Simulation summary

amorphous In-Ga oxide (In:Ga = 2:1), Ga atom (bonded to 4 O; 3.05 Å from the defect) at interstitial H (charge -1; as H on metal; nearest metals In at 1.9 Å, In at 2.3 Å, Ga at 3.0 Å, Ga at 3.1 Å and In at 3.2 Å) by HSE06 on r2SCAN geometries (remark: such values missed their lab check; a learned potential made the glass; usually not the lowest form at this charge) => ⁷¹Ga NMR quadrupolar coupling parameter C_Q -14.5 MHz
amorphous Ga-Zn oxide (Ga:Zn = 1:2), Ga atom (bonded to 4 O; 3.38 Å from the defect) at an O vacancy holding two H (charge 0; as two H on metals; the missing O was bonded to 2 Ga and 1 Zn; nearest metals Zn at 1.7 Å, Ga at 2.3 Å, Ga at 2.3 Å, Zn at 3.4 Å and Ga at 3.4 Å) by DFT-r2SCAN (remark: such values missed their lab check; a learned potential made the glass) => ⁷¹Ga NMR quadrupolar coupling parameter C_Q 15.8 MHz, electric field gradient asymmetry parameter 0.28
amorphous multicomponent oxide with In, Ga and Zn cations in a mole ratio of 2:3:1, Ga atom (bonded to 4 O at 1.84 to 1.87 Å) (the higher in coupling of 2 such), quenched, defect-free, sample ID 5 by DFT-r2SCAN (remark: such values missed their lab check; a learned potential made the glass) => ⁷¹Ga NMR quadrupolar coupling parameter C_Q -4.7 MHz, electric field gradient asymmetry parameter 0.87
amorphous ternary oxide containing indium and gallium in a mole ratio of 1 to 5, Ga atom (bonded to 4 O; 3.14 Å from the defect) at an O vacancy (charge +2; the missing O was bonded to 4 Ga; nearest metals Ga at 2.2 Å, Ga at 2.3 Å, Ga at 3.1 Å, Ga at 3.1 Å and Ga at 3.1 Å) by HSE06 on r2SCAN geometries (remark: such values missed their lab check; a learned potential made the glass; includes a lasting rearrangement of the glass) => ⁷¹Ga NMR quadrupolar coupling parameter C_Q 32.2 MHz
amorphous multicomponent oxide with In, Ga and Zn cations in a mole ratio of 3:2:1, Ga atom (bonded to 5 O; 2.62 Å from the defect) at an O vacancy (charge +2; the missing O was bonded to 2 In, 1 Ga and 1 Zn; nearest metals In at 2.4 Å, In at 2.5 Å, Ga at 2.6 Å, Zn at 2.9 Å and Zn at 3.0 Å) by HSE06 on r2SCAN geometries (remark: such values missed their lab check; a learned potential made the glass) => ⁷¹Ga NMR quadrupolar coupling parameter C_Q -15.0 MHz
amorphous ternary oxide containing gallium and zinc in a mole ratio of 2 to 1, Ga atom (bonded to 4 O at 1.84 to 1.87 Å), quenched, defect-free, sample ID 5 by DFT-r2SCAN (remark: such values missed their lab check; a learned potential made the glass) => ⁷¹Ga NMR quadrupolar coupling parameter C_Q 10.9 MHz, electric field gradient asymmetry parameter 0.58
amorphous In-Ga-Zn oxide (In:Ga:Zn = 3:1:2), Ga atom (bonded to 4 O; to 5 O without the defect; 2.28 Å from the defect) at an O vacancy (charge +2; the missing O was bonded to 1 In, 2 Ga and 1 Zn; nearest metals Zn at 2.2 Å, Ga at 2.3 Å, Ga at 2.4 Å, In at 2.5 Å and Zn at 3.4 Å) by DFT-r2SCAN (remark: such values missed their lab check; a learned potential made the glass) => ⁷¹Ga NMR quadrupolar coupling parameter C_Q 14.1 MHz, electric field gradient asymmetry parameter 0.84
amorphous ternary oxide containing indium and gallium in a mole ratio of 1 to 2, Ga atom (bonded to 5 O at 1.85 to 2.06 Å) (the lower in coupling of 2 such), quenched, defect-free, sample ID 5 by HSE06 on r2SCAN geometries (remark: such values missed their lab check; a learned potential made the glass) => ⁷¹Ga NMR quadrupolar coupling parameter C_Q -22.0 MHz
amorphous ternary oxide containing indium and gallium in a mole ratio of 1 to 1, Ga atom (bonded to 5 O at 1.85 to 2.25 Å), quenched, defect-free, sample ID 5 by DFT-r2SCAN (remark: such values missed their lab check; a learned potential made the glass) => ⁷¹Ga NMR quadrupolar coupling parameter C_Q -12.1 MHz, electric field gradient asymmetry parameter 0.55
amorphous Ga-Zn oxide (Ga:Zn = 5:1), Ga atom (bonded to 4 O; 2.87 Å from the defect) at an O vacancy (charge +2; the missing O was bonded to 3 Ga; nearest metals Ga at 2.1 Å, Ga at 2.6 Å, Ga at 2.7 Å, Ga at 2.9 Å and Ga at 3.8 Å) by DFT-r2SCAN (remark: such values missed their lab check; a learned potential made the glass; includes a lasting rearrangement of the glass) => ⁷¹Ga NMR quadrupolar coupling parameter C_Q -16.9 MHz, electric field gradient asymmetry parameter 0.27
amorphous multicomponent oxide with In, Ga and Zn cations in a mole ratio of 4:1:1, Ga atom (with a share of the trapped electrons; neighbours O at 1.85, 1.86 and 1.94 Å; nearest metal In at 2.70 Å; 1.84 Å from the defect) at an O vacancy holding one H (charge -1; as H on metal; the missing O was bonded to 2 In, 1 Ga and 1 Zn; nearest metals In at 1.7 Å, Ga at 1.8 Å, Zn at 2.3 Å, In at 2.5 Å and Zn at 3.8 Å) by HSE06 on r2SCAN geometries (remark: such values missed their lab check; a learned potential made the glass; metals trap two of the electrons, and in HSE06 such forms are almost never as stable as charge +1) => ⁷¹Ga NMR quadrupolar coupling parameter C_Q 18.7 MHz, electric field gradient asymmetry parameter 0.38
amorphous multicomponent oxide with In, Ga and Zn cations in a mole ratio of 1:2:1, Ga atom (bonded to 5 O at 1.82 to 2.01 Å), quenched, defect-free, sample ID 8 by DFT-r2SCAN (remark: such values missed their lab check; a learned potential made the glass) => ⁷¹Ga NMR quadrupolar coupling parameter C_Q -18.6 MHz, electric field gradient asymmetry parameter 0.65
amorphous Ga-Zn oxide (Ga:Zn = 1:1), Ga atom (bonded to 4 O; 3.55 Å from the defect) (the lower in coupling of 2 such) at interstitial H (charge +1; as a hydroxyl; nearest metals Zn at 2.4 Å, Ga at 2.4 Å, Zn at 2.4 Å, Ga at 2.6 Å and Zn at 3.0 Å) by LAK on r2SCAN geometries (remark: such values missed their lab check; a learned potential made the glass) => ⁷¹Ga NMR quadrupolar coupling parameter C_Q -8.9 MHz
amorphous multicomponent oxide with In, Ga and Zn cations in a mole ratio of 1:4:1, Ga atom (bonded to 4 O; 3.93 Å from the defect) at an O vacancy holding two H (charge 0; as two H on metals; the missing O was bonded to 3 Ga and 1 Zn; nearest metals Ga at 1.7 Å, Ga at 2.0 Å, Ga at 2.4 Å, Zn at 2.7 Å and Ga at 3.5 Å) by LAK on r2SCAN geometries (remark: such values missed their lab check; a learned potential made the glass) => ⁷¹Ga NMR quadrupolar coupling parameter C_Q -13.8 MHz
amorphous Ga2O3, Ga atom (bonded to 4 O; 3.89 Å from the defect) at interstitial H (charge -1; as a hydroxyl; nearest metals Ga at 2.4 Å, Ga at 2.6 Å, Ga at 2.8 Å, Ga at 2.8 Å and Ga at 2.9 Å) by LAK on r2SCAN geometries (remark: such values missed their lab check; a learned potential made the glass; metals trap two of the electrons) => ⁷¹Ga NMR quadrupolar coupling parameter C_Q -20.7 MHz
amorphous multicomponent oxide with In, Ga and Zn cations in a mole ratio of 5:1:6, Ga atom (bonded to 4 O at 1.82 to 1.89 Å), quenched, defect-free, sample ID 7 by DFT-r2SCAN (remark: such values missed their lab check; a learned potential made the glass; the sign means little, as η is near 1) => ⁷¹Ga NMR quadrupolar coupling parameter C_Q -13.9 MHz, electric field gradient asymmetry parameter 0.99
amorphous multicomponent oxide with In, Ga and Zn cations in a mole ratio of 2:1:3, Ga atom (bonded to 5 O; 2.51 Å from the defect) at interstitial H (charge +1; as a hydroxyl; nearest metals Ga at 2.5 Å, In at 2.5 Å, Ga at 2.8 Å, Zn at 2.9 Å and In at 2.9 Å) by HSE06 on r2SCAN geometries (remark: such values missed their lab check; a learned potential made the glass) => ⁷¹Ga NMR quadrupolar coupling parameter C_Q -8.1 MHz
amorphous ternary oxide containing indium and gallium in a mole ratio of 3 to 1, Ga atom (bonded to 4 O; 3.73 Å from the defect) at interstitial H (charge -1; as a hydroxyl; nearest metals In at 2.5 Å, Ga at 2.7 Å, In at 2.8 Å, In at 2.8 Å and In at 3.1 Å) by HSE06 on r2SCAN geometries (remark: such values missed their lab check; a learned potential made the glass; metals trap two of the electrons, and in HSE06 such forms are almost never as stable as charge +1) => ⁷¹Ga NMR quadrupolar coupling parameter C_Q -12.6 MHz
amorphous multicomponent oxide with In, Ga and Zn cations in a mole ratio of 1:3:2, Ga atom (neighbours O at 1.86, 1.88 and 1.92 Å; H at 1.57 Å; nearest metal Zn at 2.85 Å; 1.57 Å from the defect) at an O vacancy holding two H (charge 0; as two H on metals; the missing O was bonded to 2 Ga and 2 Zn; nearest metals Zn at 1.9 Å, Ga at 2.0 Å, Ga at 2.1 Å, Zn at 2.4 Å and Zn at 3.4 Å) by DFT-r2SCAN (remark: such values missed their lab check; a learned potential made the glass) => ⁷¹Ga NMR quadrupolar coupling parameter C_Q 22.6 MHz, electric field gradient asymmetry parameter 0.87
amorphous multicomponent oxide with In, Ga and Zn cations in a mole ratio of 1:1:2, Ga atom (bonded to 4 O and 1 H; to 4 O without the defect; 1.73 Å from the defect) at interstitial H (charge -1; as H on metal; nearest metals Zn at 1.6 Å, Ga at 1.7 Å, Ga at 3.5 Å, In at 3.5 Å and In at 3.6 Å) by HSE06 on r2SCAN geometries (remark: such values missed their lab check; a learned potential made the glass; usually not the lowest form at this charge) => ⁷¹Ga NMR quadrupolar coupling parameter C_Q 10.1 MHz
amorphous multicomponent oxide with In, Ga and Zn cations in a mole ratio of 1:3:6, Ga atom (bonded to 4 O; 3.09 Å from the defect) at an O vacancy with one H 3.7 Å away (charge -1; as H on metal; the missing O was bonded to 1 Ga and 3 Zn; the metals nearest to the vacant site are Ga at 1.3 Å, Ga at 1.7 Å, Zn at 2.3 Å, Zn at 3.3 Å and Zn at 3.4 Å) by DFT-r2SCAN (remark: such values missed their lab check; a learned potential made the glass; metals trap two of the electrons, and in HSE06 such forms are almost never as stable as charge +1) => ⁷¹Ga NMR quadrupolar coupling parameter C_Q -19.4 MHz, electric field gradient asymmetry parameter 0.74
amorphous ternary oxide containing gallium and zinc in a mole ratio of 1 to 5, Ga atom (bonded to 4 O; 3.50 Å from the defect) at interstitial H (charge -1; as H on metal; nearest metals Zn at 1.6 Å, Zn at 1.8 Å, Zn at 3.1 Å, Zn at 3.2 Å and Ga at 3.3 Å) by LAK on r2SCAN geometries (remark: such values missed their lab check; a learned potential made the glass; usually not the lowest form at this charge) => ⁷¹Ga NMR quadrupolar coupling parameter C_Q -9.9 MHz
melt-quenched amorphous InGaZnO$_4$ (quench rate 3 K/ps), Ga atom (bonded to 4 O; 2.62 Å from the defect) at interstitial H (charge +1; as a hydroxyl; nearest metals Zn at 2.3 Å, Zn at 2.4 Å, Zn at 2.5 Å, Ga at 2.6 Å and In at 2.9 Å) by LAK on r2SCAN geometries (remark: such values missed their lab check; a learned potential made the glass; includes a lasting rearrangement of the glass; the sign means little, as η is near 1) => ⁷¹Ga NMR quadrupolar coupling parameter C_Q -19.7 MHz
amorphous multicomponent oxide with In, Ga and Zn cations in a mole ratio of 2:1:2, Ga atom (bonded to 4 O; 3.76 Å from the defect) at interstitial H (charge +1; as a hydroxyl; nearest metals In at 2.5 Å, In at 2.5 Å, In at 2.7 Å, Zn at 3.0 Å and In at 3.3 Å) by HSE06 on r2SCAN geometries (remark: such values missed their lab check; a learned potential made the glass) => ⁷¹Ga NMR quadrupolar coupling parameter C_Q -11.0 MHz
amorphous In-Ga-Zn oxide (In:Ga:Zn = 1:1:4), Ga atom (bonded to 5 O; to 4 O without the defect; 2.71 Å from the defect) at interstitial H (charge -1; as a hydroxyl; nearest metals Zn at 2.4 Å, Ga at 2.6 Å, Zn at 2.6 Å, Ga at 2.7 Å and Zn at 2.8 Å) by HSE06 on r2SCAN geometries (remark: such values missed their lab check; a learned potential made the glass; the structure isn't a minimum in HSE06; it may ionize in a larger cell; metals trap two of the electrons, and in HSE06 such forms are almost never as stable as charge +1; includes a lasting rearrangement of the glass; the sign means little, as η is near 1) => ⁷¹Ga NMR quadrupolar coupling parameter C_Q -19.8 MHz
amorphous In-Ga-Zn oxide (In:Ga:Zn = 3:1:1), Ga atom (bonded to 5 O; 3.29 Å from the defect) at interstitial H (charge -1; as H on metal; nearest metals In at 1.9 Å, In at 1.9 Å, Ga at 3.2 Å, Ga at 3.3 Å and Ga at 3.3 Å) by HSE06 on r2SCAN geometries (remark: such values missed their lab check; a learned potential made the glass; usually not the lowest form at this charge) => ⁷¹Ga NMR quadrupolar coupling parameter C_Q -20.7 MHz